Calculated properties

wurtzite zinc(II) oxide (P6<sub>3</sub>mc), S<sub>O</sub>-Ag<sub>Zn</sub> complex, defect charge of -1 by DFT-r2SCAN (remark: such values missed their lab check, which had only other elements) => initial-state Zn 2p binding-energy shift from the perfect crystal (mean over 3 atoms 2.9 Å from the defect's centre) 0.07 eV, initial-state Zn 2p binding-energy shift from the perfect crystal (one atom 3.1 Å from the defect's centre) -0.43 eV, initial-state Zn 2p binding-energy shift from the perfect crystal (mean over 3 atoms 3.3 Å from the defect's centre) -0.49 eV, initial-state Zn 2p binding-energy shift from the perfect crystal (mean over 2 atoms 3.6 Å from the defect's centre) -0.35 eV, initial-state Zn 2p binding-energy shift from the perfect crystal (one atom 3.8 Å from the defect's centre) -0.41 eV, initial-state Zn 2p binding-energy shift from the perfect crystal (one atom 3.9 Å from the defect's centre) -0.38 eV
InGaZnO4 (P2/m), Hf on In's site next to interstitial F, Ga and Zn ordered in rows, charge 0, on the In site with 6 O at 2.17 to 2.23 Å by DFT-r2SCAN (remark: such values missed their lab check, which had only other elements) => initial-state Zn 2p binding-energy shift from the perfect crystal (mean over 2 atoms 2.5 Å from the defect's centre) -0.08 eV, initial-state In 3d binding-energy shift from the perfect crystal (one atom 2.7 Å from the defect's centre) 0.17 eV, initial-state Ga 2p binding-energy shift from the perfect crystal (one atom 3.4 Å from the defect's centre) 0.00 eV, initial-state Ga 2p binding-energy shift from the perfect crystal (one atom 4.7 Å from the defect's centre) 0.31 eV, initial-state In 3d binding-energy shift from the perfect crystal (one atom 5.0 Å from the defect's centre) -0.27 eV